r²SCAN run on F6 K4 Pb1 (R-3c, No. 167) finished: theoretical direct band gap with SOC = 4.69 eV
r²SCAN run on C3 In3 Sc4 W2 (C2/c, No. 15) finished: closest W–C contact distance = 2.08 Å, closest Sc–C contact distance = 2.27 Å, nearest-neighbour In–In distance = 2.98 Å
r²SCAN run on Ce1 In1 Ni5 (P6_3/mmc, No. 194) finished: number of electrons in occupied 5d states per Ce atom = 2.8, occupied Ce 5d band center relative to the Fermi level = -2.95 eV, number of electrons in occupied 4f states per Ce atom = 1.1, occupied Ce 4f band center relative to the Fermi level = -0.89 eV, number of electrons in occupied 3d states per Ni atom = 8.8, occupied Ni 3d band center relative to the Fermi level = -1.93 eV
r²SCAN run on Ag1 Cu1 F6 Li1 (C2/c, No. 15) finished: splitting between the top valence band and the next same-spin band = 0.00 eV
r²SCAN run on B19 VPt (Pmma) finished: stiffness matrix element C44 = 93.7 GPa, stiffness matrix element C55 = 104 GPa, stiffness matrix element C66 = 96.4 GPa
r2SCAN+rVV10 run on C10H18N2O2 (P-1, No. 2) finished: stiffness matrix element C11 = 17.2 GPa, stiffness matrix element C12 = 6.1 GPa, stiffness matrix element C13 = 9.1 GPa, stiffness matrix element C22 = 21.0 GPa, stiffness matrix element C23 = 9.3 GPa, stiffness matrix element C33 = 24.3 GPa
r²SCAN run on Ga1 Mg1 Ti1 Zn1 (Pmmm, No. 47) finished: theoretical bandgap energy = 0.0 eV
HSE06 run on Ag1 Cl6 K1 Sc1 (C2, No. 5) finished: theoretical direct band gap = 1.69 eV
r2SCAN+rVV10 run on Ag1 Br5 Pd1 Tl1 (C2/c, No. 15) finished: mean Bader basin volume V_Bader of Tl = 33.0 Å3, mean Bader basin volume V_Bader of Ag = 20.9 Å3, mean Bader basin volume V_Bader of Pd = 15.6 Å3, mean Bader basin volume V_Bader of Br = 33.2 Å3
r²SCAN run on Al2 V5 W1 (P-4m2, No. 115) finished: largest sphere-integrated spin magnetic moment = 0.71 Bohr magnetons
r²SCAN run on Au1 Rh2 Y6 (Immm, No. 71) finished: formation enthalpy = -0.6 eV/atom
r²SCAN run on Co8 Mg3 Zr1 (R3m, No. 160) finished: nearest-neighbour Co–Co distance = 2.41 Å, closest Mg–Co contact distance = 2.78 Å, closest Zr–Co contact distance = 2.84 Å